Simulation summary

compound; symmetry; system; method; remark; N(E) within ~0.2 eV of EF [states/eV per atom]
orthorhombic CaPtPb2O6; Cmmm, #65; at 5 GPa; mBEEF; doubtful; 0.141